DFT results

At the r2SCAN+rVV10 level, tetragonal CdZnS₂ (I4̄2d) shows a shear modulus G of 24 GPa and a modulus of elasticity in tension of 65 GPa. At the r2SCAN+rVV10 level, rhombohedral LiMg₄Pd₄GeSb₃ (R3m) shows a shear modulus G of 36 GPa and a modulus of elasticity in tension of 97 GPa. According to r2SCAN+U, Cr12O17S (C2) has a shear modulus G of 114 GPa and a modulus of elasticity in tension of 291 GPa. At the r2SCAN level, Tb3PS2 (Immm) shows a shear modulus G of 60 GPa and a modulus of elasticity in tension of 149 GPa. At the r2SCAN+rVV10 level, orthorhombic HgCd₂SeS₂ (Imm2) shows a shear modulus G of 15 GPa and a modulus of elasticity in tension of 41 GPa. According to r2SCAN, monoclinic LiAgAl₂Te₄ (Pc) has a shear modulus G of 16 GPa and a modulus of elasticity in tension of 41 GPa. According to r2SCAN, trigonal Li₃Sr₂NbP₄ (P3̄m1) has a shear modulus G of 33 GPa and a modulus of elasticity in tension of 81 GPa. At the r2SCAN level, VRu2Rh8Ir (Pmm2) shows a shear modulus G of 131 GPa and a modulus of elasticity in tension of 343 GPa. According to r2SCAN, BiAl2Te4 (P4/nnc) has a shear modulus G of 15 GPa and a modulus of elasticity in tension of 36 GPa. At the r2SCAN level, cubic K₈Al₂O₇ (Pa3̄) shows a shear modulus G of 12 GPa and a modulus of elasticity in tension of 34 GPa. At the r2SCAN level, tetragonal ScTiCN (P4/mmm) shows a shear modulus G of 185 GPa and a modulus of elasticity in tension of 438 GPa. According to r2SCAN, chalcopyrite CaGeN₂ has a shear modulus G of 55 GPa and a modulus of elasticity in tension of 144 GPa. At the PBEsol level, orthorhombic Ti₃Re₆Al (Amm2) shows a shear modulus G of 125 GPa and a modulus of elasticity in tension of 323 GPa. According to r2SCAN+rVV10, monoclinic SnSiTe₂ (Cm) has a shear modulus G of 29 GPa and a modulus of elasticity in tension of 68 GPa. At the r2SCAN level, orthorhombic Mg₄HfN₄ (Cmcm) shows a shear modulus G of 68 GPa and a modulus of elasticity in tension of 174 GPa. At the r2SCAN level, trigonal Ca₃YO₄ (P3̄1m) shows a shear modulus G of 56 GPa and a modulus of elasticity in tension of 137 GPa. At the r2SCAN+U level, CuSO4 (Pnma) shows a shear modulus G of 34 GPa and a modulus of elasticity in tension of 89 GPa. At the r2SCAN+rVV10 level, spinel CoRh₂S₄ shows a shear modulus G of 52 GPa and a modulus of elasticity in tension of 134 GPa. At the r2SCAN level, hexagonal W₃IrC₂ (P6̄m2) shows a shear modulus G of 234 GPa and a modulus of elasticity in tension of 581 GPa. According to r2SCAN, triclinic KNa₃Ta₄Si₈O₂₈ (P1) has a shear modulus G of 39 GPa and a modulus of elasticity in tension of 89 GPa. According to r2SCAN, rhombohedral NaCaI₃ (R3c) has a shear modulus G of 8 GPa and a modulus of elasticity in tension of 21 GPa. According to r2SCAN, rhombohedral La₆IrO₁₂ (R3̄) has a shear modulus G of 52 GPa and a modulus of elasticity in tension of 138 GPa. At the r2SCAN+D4 level, rhombohedral IrAsS (R3m) shows a shear modulus G of 64 GPa and a modulus of elasticity in tension of 167 GPa. At the r2SCAN+U level, orthorhombic Mn₄Al₃As₃TeSe₃ (Pmn2₁) shows a shear modulus G of 24 GPa and a modulus of elasticity in tension of 63 GPa. According to r2SCAN, rhombohedral Tc₃H (R3̄c) has a shear modulus G of 188 GPa and a modulus of elasticity in tension of 471 GPa. At the r2SCAN level, tetragonal Ba₅Nb₂O₉ (I4/mmm) shows a shear modulus G of 59 GPa and a modulus of elasticity in tension of 151 GPa. At the r2SCAN+rVV10 level, cubic NaCaHgBi (F4̄3m) shows a shear modulus G of 23 GPa and a modulus of elasticity in tension of 56 GPa. According to PBEsol, hexagonal LuHfInN (P6₃mc) has a shear modulus G of 86 GPa and a modulus of elasticity in tension of 210 GPa. At the r2SCAN+rVV10 level, Ca3Bi2Te6 (P2/m) shows a shear modulus G of 20 GPa and a modulus of elasticity in tension of 50 GPa. According to r2SCAN, monoclinic LuBi₃O₆ (P2₁/c) has a shear modulus G of 52 GPa and a modulus of elasticity in tension of 137 GPa. According to r2SCAN, hexagonal NdRhSe (P6₃/mmc) has a shear modulus G of 33 GPa and a modulus of elasticity in tension of 91 GPa. According to r2SCAN, tetragonal SrTi₂SnO₆ (I4mm) has a shear modulus G of 42 GPa and a modulus of elasticity in tension of 106 GPa.